Calculated properties

crystal & space group & system & method & bulk modulus [GPa] \\
\hline
Li₂Ca₃Si₂B₁₂ & #139 & - & r2SCAN & 94 \\
Fr₂HgGeTe₄ & #121 & - & r2SCAN+rVV10 & 19 \\
GdIr₃ & #221 & - & r2SCAN & 222 \\
Y₂NiN₂ & #139 & - & r2SCAN & 154 \\
La₃Mg & #123 & - & PBE & 28 \\
YPt₂Si₂ & #139 & NM calculation & r2SCAN & 158 \\
KBaNb2O6 & Fm-3m & - & r2SCAN & 192 \\
MgTi2O4 & P-4m2 & - & PBE & 168 \\